Computed values

- Cu₃AlSe₄ (space group I4̄2m), (112) slab, top layer 4 Se, then Cu₃Al and, on the other side, top layer Cu₃Al, then 4 Se: r²SCAN mean surface energy 0.48 J/m², mean tensile surface stress averaged over directions 0.1 N/m
- YZn12 (space group I4/mmm), (110) surface, ending in 2 Zn over 2 Zn and 2 Zn and, on the other side, ending in 2 Zn over 2 Zn and YZn2: r²SCAN mean surface energy 1.34 J/m², mean tensile surface stress averaged over directions 1.9 N/m
- Ti₂CrPt (space group P4/mmm), (101) slab, top layer Ti, then Pt and, on the other side, top layer Cr, then Ti: r²SCAN mean surface energy 2.16 J/m², mean tensile surface stress averaged over directions 1.4 N/m
- Zr5ZnSb3 (space group P63/mcm), (10-11) surface, ending in Zn over Zr and, on the other side, ending in Zr over Sb: r²SCAN mean surface energy 1.59 J/m², mean tensile surface stress averaged over directions 1.7 N/m